Crystal & System & Method & Binding energy of the O 1s photoemission line (zero at the Fermi level, calibrated using one measured line) [eV] \\
\hline
bare Mo(110) & O atom (bonded to H and C, and to 2 Mo of the surface) of intact adsorbed EtOH, coverage 0.89 per nm² & PBEsol ΔSCF on r2SCAN+rVV10 geometries & 533.82 \\